Calculated properties

Formula  Symmetry  Theory  Volume [Å³ per atom]
Mg3ZnSe4  P-43m  hybrid DFT (HSE06)  25.5